WVO5 [Amm2, no. 38] (on the lattice of RuWO5) was studied in PBEsol+DMFT, where its largest persistent d-electron local moment in the paramagnet equals 0.873 μB, its largest instantaneous d-shell magnetic moment equals 1.583 μB and its QP mass enhancement equals 3.259.
Within r2SCAN+SOC, ZnPt3Sc2 [P-3m1, no. 164] is found to have a V/N of 16.5 Å³/atom.
Within DFT-HSE06, CuAuRb2Se2 [C2/m, no. 12] is found to have a calculated energy band gap of 2.37 eV.
TiWS2Se2 [P-6m2, no. 187] (on the lattice of WNbS2Se2) was studied in r2SCAN+D3(BJ), where its calculated energy band gap equals 0.00 eV.
Within MACE-MPA-0 (machine-learned potential), ZrHfLa2O7 [Cm, no. 8] is found to have a V/N of 18.5 Å³/atom.
Within DFT-r2SCAN, RhAgS2 [R-3m, no. 166] is found to have a conduction-band effective mass of 0.30 m_e.
Within DFT-r2SCAN, Cd5Mg3S5Te3 [P3m1, no. 156] is found to have a conduction-band effective mass of 0.22 m_e.
Within evGW0@r2SCAN, AlHg2AgTe4 [I-42m, no. 121] (at 6 GPa) is found to have a calculated energy band gap of 1.34 eV.
Ni5CoPtFe [P4/mmm, no. 123] was studied in DFT-PBEsol, where its V/N equals 11.2 Å³/atom.
IrNaTl2F6 [Fm-3m, no. 225] (on the lattice of K2NaIrF6) was studied in DD-r2SCANH, where its calculated energy band gap equals 5.56 eV.
Y2Si2S7 [C2/m, no. 12] was studied in SevenNet-l3i5 (machine-learned potential), where its formation energy per atom equals -1.17 eV/atom.
Within HISS+SOC, Al3La [R-3m, no. 166] is found to have a density of states within about 0.4 eV of the Fermi energy of 0.283 states/eV per atom.
Within r2SCAN+SOC, PbThK2SeS3 [Pm, no. 6] is found to have a V/N of 29.5 Å³/atom.
Within LAK, La2PtCu [Amm2] is found to have a density of states within about 0.2 eV of the Fermi energy of 0.888 states/eV per atom and an avg. Fermi velocity vF of 3.812 10⁵ m/s.
AlMo2NbC2 [P6_3/mmc, no. 194] was studied in DFT-PBEsol, where its min. optical phonon freq. at Γ (imag. as negative) equals 57.88 1/cm, its phonon-limited basal-plane resistivity at 300 K equals 29.04 μΩ cm, its phonon-limited electrical resistivity ρc at 300 K equals 74.62 μΩ cm, its electron-phonon coupling parameter equals 0.586 and its mean free path of electrons at 300 K equals 3.501 nm.
Sc3RuAg2 [P4/mmm] (+2% uniaxial strain along [001], other dimensions held) was studied in rev-vdW-DF2, where its density of states within about 0.2 eV of the Fermi energy equals 0.742 states/eV per atom, its strain energy equals 2.727 meV/atom and its longitudinal stress in uniaxial tension (+) or compression (−) equals 2.335 GPa.
Within RPA@r2SCAN, AgLiSe [F-43m, no. 216] is found to have a formation energy per atom of -0.75 eV/atom.
Within HISS, Zr3As4 [I-43d, no. 220] is found to have a density of states within about 0.4 eV of the Fermi energy of 0.116 states/eV per atom.
Within DFT-HSE06, MgSr2Se3 [Immm, no. 71] is found to have an onset energy of strong light absorption (abs. coeff. 10/μm) of 4.117 eV, a reflectance at 589 nm of 16.52 %, a n(589 nm) of 2.370, a 589 nm extinction coefficient of 0.000, a n(193 nm) of 2.522 and a 193 nm extinction coefficient of 1.276.
Within DFT-PBEsol, KNaYScTe4 [P2/m] (remark: doubtful) is found to have an εs of 18.7.
Within DFT-HSE06, SnHfO4 [I-4m2, no. 119] (+1.6% biaxial strain in the (110) plane) is found to have a calculated energy band gap of 4.78 eV.
ZrKAsO5 [C2/c, no. 15] was studied in DFT-r2SCAN, where its formation energy per atom equals -2.46 eV/atom.
Within DFT-PBEsol, Ga4PAs2Sb [R3m, no. 160] is found to have a formation energy per atom of -0.25 eV/atom.
Within DFT-PBEsol, Ru2C [Pnnm, no. 58] (remark: without LO-TO splitting) is found to have a highest optical phonon frequency at Γ of 647 1/cm.